DFT results

With r2SCAN for the defects, against the other code's G0W0 band edges, we obtain for TlInS2 [R-3m] a p-type pinning energy E_pin(p) − E_VBM(G₀W₀) of 0.12 eV and an n-type doping limit below the G0W0 CBM of -0.09 eV.